Computed values

ZrTe$_{4}$ (P4/mcc) by Boltzmann equation in r2SCAN → wave-like tunneling fraction of the lattice thermal conductivity at 300 K from the Boltzmann transport equation with r2SCAN 2.01 %, average phonon broadening relative to mode frequency at 300 K from the BTE with the r2SCAN functional 1.42 %